DFT results

Q: What does GGA-PBEsol give for FeW (Cmmm)?
A: The average volume per atom is 13.4 A^3/atom.

Q: What does GGA-PBEsol give for Ge₆Ta₃V₇ (P6̄2m) (+3% biaxial strain in the (10-10) plane)?
A: The DOS within ~0.4 eV of E_F is 0.765 states/eV per atom, the E_strained − E_unstrained is 28.34 meV/atom and the average in-plane normal stress (+ tensile, − compressive) is 10.10 GPa.

Task: estimate the GW (G₀W₀@PBE) result for AlGaInP₃ (Cm).
Answer: calculated VBM–CBM gap 2.19 eV

Q: What does HSE give for Mo₃S₅Se₃Ta (P3m1) (+3% biaxial strain in the (0001) plane, other dimensions held) (remark: doubtful)?
A: The largest on-site spin moment is 0.026 μB.